Calculated properties

- (Ga, Nb)-codoped t-ZrO2 (P42/nmc) with dopants on 6.25% and 6.25% of cation sites, respectively, stress-free, Zr28Ga2Nb2O64 SQS supercell, one configuration: DFT (r2SCAN) (remark: not checked against measurements; the tetragonal cell is distorted, and is tetragonal only on average; the cell is held, and may deform if free) mean electronic dielectric constant 5.06
- monoclinic (P21/c) Hf0.5Zr0.5O2 with Sb on 6.25% of the cation sites and compensating vacancies on 1.56% of the O sites, stress-free, one quasi-random Hf15Zr15Sb2O63 cell: DFT (LDA) (remark: not checked against measurements) mean electronic dielectric constant 5.31